DFT-PBEsol run on B5N2As2Sb in #160 finished: lowest optical phonon at the zone centre (negative if imaginary) = 68.64 cm⁻¹